Simulation summary

crystal	symmetry	case	theory	remark	density of states within about 0.4 eV of the Fermi level [states/eV per atom]
tetragonal NbMoO₅	P4/nmm, No. 129	fluorine at the oxygen position (next to 1 Nb), substituted fraction x = 1/20	HSE06	doubtful: the cell isn't fully relaxed	0.284
Sc6AlSn	P4/mmm	-	r²SCAN	-	1.432